Calculations on CuAgF3 (P63/mmc, no. 194) with r2SCAN+U yield a nearest neighbours (Cu–F) of 1.85 Å and a nearest neighbours (Ag–F) of 2.45 Å. Calculations on CrMn2Rh9 (P4/mmm) with r²SCAN yield an elastic constant (C11) of 340 GPa, an elastic constant (C12) of 170 GPa, an elastic constant (C13) of 167 GPa, an elastic constant (C33) of 337 GPa, an elastic constant (C44) of 163 GPa and an elastic constant (C66) of 172 GPa. With r2SCAN+rVV10, we obtain for C15H11AgCl3N5O3 (P-1, no. 2) a mean Bader basin volume (Ag) of 21.5 Å³, a mean Bader basin volume (C) of 9.9 Å³, a mean Bader basin volume (O) of 15.2 Å³, a mean Bader basin volume (N) of 11.0 Å³, a mean Bader basin volume (H) of 5.6 Å³ and a mean Bader basin volume (Cl) of 29.0 Å³. With HSE, we obtain for Tb(SeO3)F (P21/m) (remark: 4f levels left out) a calculated least direct gap of 5.60 eV. Calculations on Ag12ZnAl6 (R-3) with r²SCAN yield a mean Bader basin volume (Ag) of 18.7 Å³, a mean Bader basin volume (Zn) of 13.9 Å³ and a mean Bader basin volume (Al) of 12.3 Å³. With r²SCAN, we obtain for ZrHfCN (R3m, no. 160) an electrons per atom (filled shells, Hf 5d) of 2.5, a band centre from the Fermi level (filled shells, Hf 5d) of -4.32 eV, an electrons per atom (filled shells, Zr 4d) of 2.6, a band centre from the Fermi level (filled shells, Zr 4d) of -4.09 eV, an electrons per atom (filled shells, C 2p) of 3.4 and a band centre from the Fermi level (filled shells, C 2p) of -3.58 eV. Calculations on TeSe2O6 (R3, no. 146) with r2SCAN shifted to the HSE06 gap+SOC yield a refractive index at long wavelengths of 2.24, an electronic permittivity of 5.04, a refractive index at 589 nm of 2.51, a birefringence at long wavelengths of 0.221, a birefringence at 589 nm of 0.444 and an onset of direct absorption at 1 per μm of 2.02 eV. Calculations on AgK4At3 (Cmmm, no. 65) with r2SCAN+rVV10 yield a hole mass (along c) of 0.75 m_e, a hole mass (along b) of 4.5 m_e and a hole mass (along a) of 8.7 m_e. With r²SCAN, we obtain for ScZr12In3 (P4/mmm) an interband ε2 (3 eV) of 14 and an interband ε2 (5 eV) of 6.7. Calculations on V (Im-3m, no. 229) with r²SCAN yield a mean Bader basin volume (V) of 13.3 Å³. With r2SCAN shifted to the HSE06 gap+SOC, we obtain for Bi2LaLi3S6 (C2/m, no. 12) a refractive index at 589 nm (nearly perpendicular to the ab plane) of 3.17, a refractive index at 589 nm (at 3° from a) of 3.37 and a refractive index at 589 nm (along b) of 3.43. With r2SCAN+rVV10, we obtain for LaBiOTe2 (P4/nmm) a distance to the next valence band of 0.00 eV.